Relaxed structures from a DFT study of interstitial Cu at the perfect screw dislocation in CdTe (F-43m)

They can include metastable forms and reference structures, such as a clean host or a free molecule. Learned potentials proposed many of the starting structures, and made any amorphous part.

The defect in the dipole's cell (Cd288CuTe288, charge +1), relaxed in r2SCAN:
577
Lattice="24.4714 -22.6404 2.3182 23.7863 22.6404 -2.3204 0 0 18.5481" pbc="T T T"
Cd 33.031 11.847 -0.913
Cd 30.344 8.064 -0.794
Cd 16.94 11.727 -0.835
Te 16.941 14.569 -0.777
Te 27.674 7.105 -0.657
Te 22.306 10.817 -0.661
Te 30.354 10.899 -0.729
Cd 22.298 7.978 -0.65
Cd 24.977 11.783 -0.627
Te 24.968 14.619 -0.483
Cd 19.617 15.504 -0.539
Cd 27.637 15.589 -0.531
Te 19.549 18.334 -0.232
Te 27.578 18.419 -0.248
Cd 22.213 19.318 -0.172
Te 2.276 -0.472 0.22
Cd 45.172 0.427 0.31
Cd 4.935 0.509 0.276
Te 42.5 -0.575 0.404
Te 36.02 -4.099 0.55
Cd 14.459 -3.303 0.486
Te 10.299 -0.438 0.506
Te 4.894 3.336 0.546
Cd 7.56 4.289 0.75
Cd 37.163 0.556 0.819
Cd 39.784 4.214 0.763
Te 7.561 7.125 0.808
Cd 36.085 -7.038 0.977
Te 37.073 3.325 1.022
Te 39.736 7.043 0.966
Cd 10.245 8.024 1.085
Cd 12.916 11.793 1.148
Cd 34.371 8.039 1.23
Te 12.941 3.251 1.294
Te 15.602 7.029 1.347
Cd 11.918 -6.962 1.4
Cd 12.92 0.414 1.402
Te 34.368 10.876 1.381
Cd 15.624 4.185 1.537
Te 31.694 7.119 1.511
Te 18.285 10.796 1.494
Te 9.247 -7.954 1.601
Cd 31.682 4.29 1.565
Cd 18.282 7.955 1.552
Cd 28.999 11.826 1.603
Te 11.934 -4.128 1.722
Te 20.987 3.256 1.74
Te 23.652 7.059 1.675
Cd 26.32 8.027 1.663
Te 26.327 10.863 1.686
Cd 20.96 11.741 1.656
Cd 38.81 -3.486 1.813
Cu 36.633 -1.958 1.843
Te 34.457 -0.46 1.813
Te 29.023 3.337 1.771
Cd 23.654 4.224 1.805
Te 20.952 14.578 1.78
Te 28.994 14.662 1.77
Cd 23.621 15.547 1.847
Te 18.355 -0.558 1.864
Cd 6.455 -3.237 1.97
Cd 21.014 0.424 1.994
Cd 29.06 0.515 2.043
Te 26.411 -0.471 2.095
Te 23.556 18.376 2.13
Cd 26.22 19.354 2.095
Te 23.888 -4.26 2.503
Cd 18.526 -3.343 2.529
Cd 26.544 -3.282 2.541
Te 46.513 -0.514 2.607
Te 6.28 -0.447 2.577
Cd 0.923 0.466 2.559
Te 31.876 -4.222 2.701
Cd 24 -18.416 2.826
Cd 23.949 -7.088 2.789
Te 15.873 -4.295 2.811
Cd 41.159 0.348 2.759
Cd 8.927 0.532 2.829
Te 21.327 -19.386 2.89
Te 21.285 -8.054 2.858
Te 29.319 -7.99 2.869
Cd 34.498 -3.341 2.893
Te 23.989 -15.583 2.958
Cd 26.66 -14.619 2.972
Te 26.66 -11.782 2.951
Cd 21.297 -10.888 2.979
Cd 29.331 -10.829 3.037
Cd 31.994 -7.071 3.026
Cd 18.632 -14.667 3.08
Te 18.623 -11.834 3.144
Cd 15.921 -7.115 3.105
Te 41.067 3.186 3.059
Te 8.915 3.356 3.079
Te 38.393 -0.624 3.157
Te 34.709 -11.768 3.257
Te 37.402 -7.989 3.327
Cd 38.393 8.01 3.311
Cd 35.691 4.237 3.404
Te 11.586 7.059 3.428
Cd 13.254 -10.811 3.497
Te 35.713 7.072 3.525
Te 14.255 10.835 3.495
Cd 11.589 4.214 3.578
Cd 14.264 7.989 3.645
Te 13.253 -7.973 3.675
Cd 33.031 11.845 3.723
Te 14.309 -0.653 3.849
Cd 30.343 8.061 3.842
Cd 16.94 11.723 3.805
Cd 40.083 -7.147 3.864
Cd 7.884 -7.027 3.946
Te 16.956 3.212 3.883
Te 33.04 3.319 3.866
Te 19.626 7.017 3.885
Te 30.353 10.897 3.906
Te 16.943 14.563 3.873
Cd 19.626 4.177 4.04
Te 27.674 7.102 3.979
Cd 22.297 7.978 3.988
Te 22.306 10.816 3.977
Cd 24.976 11.783 4.011
Cd 16.954 0.364 4.135
Te 25.009 3.297 4.135
Cd 27.67 4.27 4.088
Cd 19.613 15.509 4.103
Cd 27.637 15.588 4.106
Te 40.041 -4.313 4.201
Cd 10.464 -3.179 4.17
Cd 33.06 0.503 4.181
Te 24.968 14.619 4.156
Te 7.819 -4.188 4.25
Te 22.387 -0.509 4.34
Cd 42.709 -3.352 4.43
Te 30.412 -0.463 4.374
Cd 25.045 0.468 4.392
Te 19.557 18.336 4.419
Te 27.577 18.418 4.389
Cd 22.217 19.32 4.469
Cd 22.533 -3.318 4.802
Te 19.877 -4.295 4.862
Te 27.901 -4.229 4.885
Te 2.275 -0.475 4.855
Cd 45.14 0.422 4.95
Cd 4.934 0.506 4.912
Cd 30.554 -3.245 5.013
Te 25.348 -19.347 5.133
Te 25.297 -8.025 5.118
Cd 14.458 -3.304 5.122
Te 42.464 -0.569 5.075
Te 10.299 -0.44 5.143
Cd 19.961 -18.47 5.226
Cd 28.016 -18.377 5.185
Cd 19.937 -7.119 5.173
Cd 27.962 -7.061 5.172
Te 4.892 3.332 5.182
Te 28.009 -15.542 5.293
Cd 22.633 -14.665 5.282
Te 22.638 -11.827 5.296
Cd 25.307 -10.861 5.264
Te 36.066 -4.171 5.263
Te 19.96 -15.632 5.384
Cd 30.682 -14.589 5.433
Te 30.687 -11.75 5.37
Te 17.27 -8.063 5.416
Te 33.366 -7.975 5.369
Cd 39.758 4.196 5.416
Cd 7.558 4.284 5.387
Te 7.559 7.119 5.445
Cd 17.275 -10.895 5.473
Cd 33.367 -10.823 5.558
Cd 36.035 -7.012 5.601
Cd 36.994 0.48 5.615
Te 39.732 7.031 5.601
Te 37.062 3.294 5.681
Cd 10.244 8.016 5.724
Te 14.593 -11.794 5.788
Cd 12.911 11.8 5.788
Te 12.941 3.249 5.931
Cd 34.371 8.04 5.872
Cd 11.917 -6.963 6.037
Cd 12.92 0.412 6.039
Te 15.603 7.025 5.988
Te 34.367 10.877 6.019
Te 31.695 7.115 6.143
Te 18.285 10.794 6.133
Te 9.247 -7.955 6.237
Cd 15.624 4.182 6.176
Cd 31.686 4.284 6.197
Cd 18.282 7.954 6.191
Cd 29 11.825 6.239
Te 23.652 7.057 6.312
Cd 26.321 8.025 6.3
Te 26.328 10.861 6.322
Cd 20.959 11.741 6.294
Te 11.934 -4.129 6.359
Te 20.988 3.254 6.377
Te 29.024 3.329 6.405
Cd 23.654 4.222 6.443
Te 20.953 14.577 6.418
Te 28.995 14.661 6.406
Cd 38.582 -3.275 6.495
Te 18.354 -0.559 6.501
Te 34.421 -0.47 6.483
Cd 23.621 15.548 6.485
Cd 6.455 -3.238 6.606
Cd 21.014 0.422 6.63
Te 26.402 -0.476 6.73
Cd 29.054 0.506 6.675
Cd 26.222 19.356 6.733
Te 23.559 18.377 6.77
Te 23.882 -4.264 7.139
Cd 18.525 -3.344 7.165
Cd 26.539 -3.287 7.178
Te 46.511 -0.511 7.236
Te 6.281 -0.448 7.213
Cd 0.92 0.467 7.192
Te 31.941 -4.204 7.347
Cd 23.946 -7.092 7.426
Te 15.872 -4.295 7.447
Te 21.321 -19.39 7.525
Cd 23.994 -18.42 7.461
Te 21.282 -8.058 7.494
Te 29.323 -7.987 7.507
Cd 34.587 -3.216 7.455
Cd 41.085 0.377 7.454
Cd 8.928 0.531 7.466
Te 23.986 -15.585 7.595
Cd 26.657 -14.62 7.609
Te 26.659 -11.783 7.588
Cd 21.294 -10.891 7.616
Cd 18.626 -14.673 7.717
Cd 29.33 -10.826 7.674
Cd 15.921 -7.115 7.742
Cd 31.995 -7.047 7.66
Te 38.435 -0.636 7.741
Te 41.087 3.218 7.703
Te 8.915 3.355 7.717
Te 18.621 -11.84 7.779
Te 34.708 -11.779 7.897
Te 37.387 -7.995 7.944
Cd 38.395 8.011 7.947
Cd 35.704 4.25 8.038
Cd 13.254 -10.811 8.135
Te 11.587 7.057 8.067
Te 14.255 10.835 8.132
Cd 11.59 4.212 8.216
Te 35.714 7.082 8.169
Te 13.252 -7.973 8.312
Cd 14.264 7.991 8.283
Cd 16.937 11.732 8.438
Cd 33.031 11.847 8.361
Cd 40.056 -7.126 8.493
Te 14.31 -0.653 8.487
Te 16.957 3.212 8.523
Te 33.04 3.358 8.512
Te 19.628 7.015 8.522
Cd 30.346 8.061 8.474
Te 30.354 10.897 8.542
Te 16.936 14.571 8.496
Cd 7.885 -7.027 8.582
Te 27.676 7.1 8.614
Cd 22.299 7.976 8.625
Te 22.308 10.815 8.613
Cd 24.978 11.783 8.647
Cd 19.627 4.174 8.678
Cd 27.674 4.267 8.721
Cd 19.606 15.514 8.736
Cd 27.639 15.59 8.743
Te 40.009 -4.299 8.776
Cd 10.464 -3.179 8.807
Cd 16.955 0.363 8.773
Cd 33.031 0.541 8.778
Te 25.011 3.296 8.772
Te 24.97 14.618 8.791
Te 7.819 -4.188 8.887
Te 22.385 -0.51 8.978
Te 30.397 -0.454 9.014
Cd 25.044 0.468 9.028
Te 19.545 18.341 9.041
Te 27.58 18.42 9.026
Cd 42.667 -3.345 9.06
Cd 22.207 19.321 9.103
Cd 22.53 -3.319 9.438
Te 19.875 -4.296 9.499
Te 27.906 -4.226 9.517
Te 2.276 -0.472 9.488
Cd 4.935 0.508 9.548
Cd 30.563 -3.244 9.621
Cd 45.155 0.427 9.587
Te 42.49 -0.559 9.711
Te 25.348 -19.345 9.768
Cd 28.016 -18.375 9.821
Te 25.298 -8.022 9.755
Cd 19.937 -7.119 9.81
Cd 27.963 -7.057 9.807
Cd 14.458 -3.304 9.759
Te 10.299 -0.439 9.781
Te 4.894 3.335 9.818
Cd 19.976 -18.454 9.866
Te 28.01 -15.54 9.929
Cd 22.639 -14.658 9.92
Te 22.64 -11.821 9.933
Cd 25.309 -10.858 9.901
Te 36.068 -4.145 9.88
Te 19.966 -15.619 10.022
Te 30.688 -11.747 10.006
Te 33.37 -7.967 9.999
Cd 39.756 4.2 10.049
Cd 7.559 4.287 10.023
Cd 30.682 -14.586 10.069
Cd 17.276 -10.895 10.109
Te 17.27 -8.063 10.052
Te 7.56 7.123 10.081
Cd 33.368 -10.814 10.19
Cd 36.038 -6.984 10.209
Cd 37.04 0.429 10.2
Te 39.733 7.036 10.24
Te 37.073 3.259 10.3
Te 14.595 -11.792 10.424
Cd 10.245 8.022 10.359
Cd 12.91 11.81 10.419
Cd 34.372 8.047 10.514
Te 12.941 3.25 10.57
Te 15.602 7.029 10.627
Cd 11.918 -6.963 10.674
Cd 12.921 0.413 10.677
Te 34.369 10.883 10.658
Cd 15.624 4.185 10.814
Cd 31.682 4.301 10.84
Te 31.692 7.131 10.785
Cd 18.283 7.953 10.825
Te 18.287 10.792 10.762
Te 9.247 -7.954 10.875
Te 23.655 7.057 10.949
Cd 26.324 8.024 10.936
Cd 20.96 11.741 10.928
Cd 29.001 11.825 10.875
Te 11.934 -4.128 10.996
Te 20.99 3.255 11.015
Te 29.024 3.335 11.044
Te 26.33 10.861 10.959
Te 20.955 14.578 11.047
Te 28.995 14.662 11.043
Cd 38.598 -3.314 11.103
Te 18.356 -0.558 11.139
Te 34.425 -0.439 11.084
Cd 23.657 4.222 11.081
Cd 23.622 15.549 11.119
Cd 6.457 -3.235 11.243
Cd 21.017 0.423 11.27
Cd 29.049 0.511 11.314
Te 26.399 -0.473 11.37
Te 23.56 18.378 11.4
Cd 26.223 19.358 11.368
Te 23.881 -4.263 11.774
Cd 18.526 -3.343 11.803
Cd 26.537 -3.285 11.805
Te 6.282 -0.445 11.85
Cd 0.929 0.47 11.829
Te 46.524 -0.51 11.873
Te 31.936 -4.196 11.973
Cd 34.571 -3.177 12.042
Cd 24.003 -18.414 12.1
Te 21.283 -8.056 12.132
Te 29.326 -7.982 12.142
Cd 23.947 -7.09 12.063
Te 15.873 -4.294 12.085
Cd 41.096 0.375 12.073
Cd 8.928 0.535 12.103
Te 21.332 -19.383 12.164
Te 23.991 -15.58 12.232
Cd 26.662 -14.616 12.246
Te 26.663 -11.778 12.225
Cd 21.295 -10.889 12.254
Cd 29.334 -10.821 12.309
Cd 31.999 -7.037 12.285
Te 41.092 3.218 12.335
Cd 18.626 -14.671 12.356
Te 18.622 -11.836 12.417
Cd 15.922 -7.114 12.379
Te 38.452 -0.656 12.365
Te 8.916 3.36 12.354
Te 34.709 -11.774 12.531
Te 37.382 -7.984 12.567
Cd 35.719 4.234 12.649
Cd 38.394 8.015 12.581
Te 11.586 7.064 12.704
Cd 13.256 -10.808 12.771
Te 35.719 7.071 12.802
Te 14.251 10.848 12.769
Te 13.254 -7.971 12.949
Cd 11.59 4.218 12.853
Cd 14.262 8.001 12.92
Cd 33.031 11.851 12.999
Cd 40.053 -7.128 13.119
Te 14.31 -0.652 13.124
Te 33.047 3.37 13.147
Cd 30.345 8.066 13.117
Cd 16.941 11.72 13.07
Te 16.946 14.558 13.115
Cd 7.885 -7.025 13.22
Te 16.958 3.213 13.159
Te 19.628 7.018 13.159
Te 22.307 10.817 13.249
Te 30.354 10.901 13.181
Cd 19.628 4.177 13.314
Te 27.676 7.103 13.254
Cd 22.3 7.978 13.261
Cd 24.978 11.783 13.283
Te 40.007 -4.302 13.415
Cd 10.465 -3.177 13.445
Cd 16.955 0.364 13.41
Cd 33.039 0.553 13.38
Te 25.014 3.297 13.411
Cd 27.676 4.27 13.361
Te 24.969 14.62 13.428
Cd 19.614 15.508 13.368
Cd 27.639 15.59 13.38
Te 7.819 -4.186 13.525
Te 22.39 -0.507 13.618
Te 30.406 -0.442 13.649
Cd 42.667 -3.349 13.687
Cd 25.05 0.469 13.671
Te 19.558 18.337 13.664
Te 27.578 18.42 13.663
Cd 22.219 19.321 13.736
Te 19.878 -4.293 14.137
Te 27.895 -4.225 14.15
Cd 22.534 -3.317 14.075
Te 2.281 -0.47 14.128
Cd 30.545 -3.235 14.233
Cd 45.165 0.43 14.218
Cd 4.939 0.512 14.186
Te 42.501 -0.56 14.336
Te 25.355 -19.342 14.407
Te 25.301 -8.02 14.393
Cd 19.938 -7.117 14.447
Cd 27.967 -7.055 14.442
Cd 14.459 -3.303 14.397
Te 10.299 -0.437 14.417
Cd 19.978 -18.452 14.5
Cd 28.021 -18.372 14.459
Cd 25.313 -10.855 14.538
Te 36.046 -4.136 14.501
Te 4.897 3.338 14.457
Te 28.014 -15.537 14.567
Cd 22.642 -14.655 14.557
Te 22.643 -11.818 14.57
Te 30.69 -11.742 14.642
Te 33.369 -7.963 14.631
Te 19.97 -15.616 14.659
Cd 30.686 -14.582 14.705
Cd 17.277 -10.893 14.746
Te 17.272 -8.06 14.69
Cd 39.764 4.207 14.675
Cd 7.562 4.293 14.661
Te 7.563 7.129 14.719
Cd 33.37 -10.811 14.824
Cd 36.032 -6.976 14.828
Cd 37.083 0.426 14.792
Te 37.083 3.257 14.926
Te 39.735 7.041 14.875
Cd 10.247 8.031 14.997
Te 14.595 -11.789 15.062
Cd 34.375 8.045 15.141
Cd 12.91 11.826 15.056
Te 12.942 3.252 15.205
Cd 11.919 -6.961 15.311
Cd 12.921 0.415 15.313
Te 15.604 7.03 15.26
Te 34.369 10.882 15.293
Cd 15.624 4.186 15.449
Te 31.696 7.129 15.424
Te 18.285 10.796 15.404
Te 9.247 -7.95 15.512
Cd 31.688 4.298 15.479
Cd 18.284 7.956 15.463
Cd 29 11.827 15.514
Te 11.935 -4.126 15.633
Te 23.653 7.06 15.586
Cd 26.322 8.027 15.574
Te 26.328 10.863 15.596
Cd 20.961 11.74 15.566
Cd 38.558 -3.315 15.713
Te 34.452 -0.42 15.686
Te 20.989 3.256 15.652
Te 29.03 3.338 15.684
Cd 23.655 4.225 15.717
Te 20.954 14.578 15.685
Te 28.994 14.663 15.681
Te 18.356 -0.557 15.776
Cd 23.622 15.548 15.757
Cd 6.455 -3.235 15.881
Cd 21.016 0.424 15.906
Te 26.415 -0.469 16.012
Cd 29.067 0.514 15.958
Te 23.557 18.377 16.04
Cd 26.221 19.357 16.006
Te 23.886 -4.259 16.413
Cd 18.527 -3.342 16.44
Cd 26.543 -3.282 16.446
Te 46.525 -0.51 16.51
Te 6.282 -0.445 16.488
Cd 0.931 0.471 16.467
Te 31.902 -4.198 16.594
Cd 34.508 -3.149 16.618
Cd 24.007 -18.411 16.736
Cd 23.949 -7.087 16.699
Te 15.874 -4.293 16.722
Cd 41.116 0.386 16.682
Cd 8.928 0.535 16.74
Te 21.337 -19.381 16.798
Te 21.285 -8.053 16.769
Te 29.331 -7.98 16.781
Te 23.995 -15.577 16.869
Cd 26.666 -14.613 16.884
Te 26.667 -11.775 16.863
Cd 21.297 -10.886 16.89
Cd 29.337 -10.819 16.947
Cd 32.005 -7.039 16.919
Cd 18.63 -14.667 16.99
Cd 15.922 -7.113 17.016
Te 38.472 -0.647 16.99
Te 41.095 3.223 16.966
Te 8.916 3.36 16.991
Te 18.624 -11.834 17.054
Te 34.71 -11.761 17.169
Te 37.382 -7.956 17.204
Cd 38.397 8.015 17.216
Cd 35.716 4.244 17.254
Te 11.588 7.064 17.339
Cd 13.256 -10.808 17.408
Te 35.719 7.076 17.434
Te 14.254 10.845 17.397
Cd 11.591 4.218 17.489
Te 13.254 -7.97 17.586
Cd 14.265 7.998 17.553
Cd 40.076 -7.174 17.746
Te 14.31 -0.652 17.761
Te 16.957 3.213 17.794
Te 33.058 3.36 17.787
Te 19.627 7.018 17.796
Cd 7.884 -7.025 17.858
Te 40.044 -4.336 17.978
Cd 16.954 0.365 18.046
Cd 33.085 0.541 17.984
Te 25.011 3.299 18.047
Cd 19.627 4.178 17.951
Cd 27.671 4.273 17.995
Cd 10.464 -3.178 18.081
Te 7.819 -4.186 18.162
Cd 42.704 -3.363 18.317
Te 22.39 -0.507 18.254
Te 30.444 -0.427 18.296
Cd 25.048 0.47 18.305
Cd 22.535 -3.316 18.714
Te 19.879 -4.293 18.774
Te 27.905 -4.219 18.793
Cd 30.552 -3.218 18.866
Te 25.354 -19.34 19.045
Te 25.302 -8.017 19.029
Cd 19.984 -18.45 19.133
Cd 28.022 -18.369 19.096
Cd 19.938 -7.117 19.084
Cd 27.968 -7.053 19.077
Te 28.018 -15.533 19.204
Cd 22.644 -14.653 19.193
Te 22.643 -11.817 19.207
Cd 25.313 -10.853 19.174
Te 19.971 -15.615 19.295
Cd 30.69 -14.575 19.343
Te 30.7 -11.732 19.281
Te 17.272 -8.06 19.327
Te 33.391 -7.933 19.275
Cd 17.278 -10.892 19.383
Cd 33.379 -10.792 19.464
Te 14.596 -11.79 19.699
